Calculated properties

Task: estimate the OFR2 result for CdMn2TiO6 (space group R3) (remark: doubtful).
Answer: electron effective mass 2.94 electron masses